First-principles data

In₂Pd, (111)-oriented film, roughly 7 Å in thickness, outermost In sites occupied by Zn | DFT (r2SCAN) | calculated band gap: 0.0 eV
MgCdO2 (Pmmn), (010) surface, 4.5 Å film | hybrid DFT (HSE06) | calculated band gap: 2.7 eV